[r²SCAN+rVV10] Zr3AlN (001) (Cmcm) on Cu (100) (Fm-3m), fit 3: work of separation = 3.23 J/m², shortest distance across = 2.46 Å, contact potential = -0.786 eV
[r²SCAN+rVV10] Ta (110) (Im-3m) on BAs (110) (F-43m) (remark: this method failed a lab check: work of separation): work of separation = 4.09 J/m²